| Crystal | System | Functional | Remark | Result |
|---|---|---|---|---|
| regular Si-O bond near the interface of Al2O3 on Si(001) | 0.0 Å into the Si from interface 1, the upper (001) face of Si against Al2O3, total charge 0, reaction: Si-O + HF → Si-F + H-O | HISS | one path at one site in one model; not checked against measurements | ΔEIS vs. neutral site + HF(g) -0.45 eV; apparent activation energy relative to the separated neutral site and gas-phase HF 2.08 eV; energy of the reaction-path end point relative to the neutral site and HF at infinite separation 0.99 eV |
| regular aluminum–oxygen bond near the interface of amorphous Al2O3 on monolayer WSe2 | 1.8 Å into the amorphous Al2O3 from interface 1, total charge 0, reaction: among the atoms of Al-O + HF, a step that breaks Al-O and O-H and forms Al-F and O-H | HISS | one path at one site in one model; an end point may not be fully relaxed; may include a change elsewhere in the stack; not checked against measurements | ΔEIS vs. neutral site + HF(g) -1.33 eV; energy of the reaction-path end point relative to the neutral site and HF at infinite separation -0.61 eV |
| a regular Si-O bond near the interface of SiO2 on Si0.5Ge0.5(001) strained to Si | 0.6 Å into the Si0.5Ge0.5 from interface 1, total charge 0, reaction: Si-O + HF → Si-F + H-O | HISS | one path at one site in one model; not checked against measurements | ΔEIS vs. neutral site + HF(g) 0.21 eV; apparent activation energy relative to the separated neutral site and gas-phase HF 1.27 eV; energy of the reaction-path end point relative to the neutral site and HF at infinite separation 0.73 eV |
| near-interface Ga-O bond (regular, non-defective) in the Al2O3/GaN(0001) stack | 0.1 Å into the amorphous Al2O3 from interface 1, the Ga face, (0001), of GaN against Al2O3, total charge 0, reaction: among the atoms of Ga-O + HF, a step that breaks Ga-O, Al-F, O-H and Al-F and forms Ga-F, O-H, O-Al and O-Al | HSE | one path at one site in one model; not checked against measurements | ΔEIS vs. neutral site + HF(g) -0.82 eV; energy of the reaction-path end point relative to the neutral site and HF at infinite separation 0.43 eV |